crystal  symmetry  case  functional  theoretical band gap [eV]
Co3Ni3P2As4  Cm  +1.6% biaxial strain in the (010) plane  PBE  0.00
TiSiC2  P3m1  P3m1 order with 38% unlike pairs  HSEsol  1.25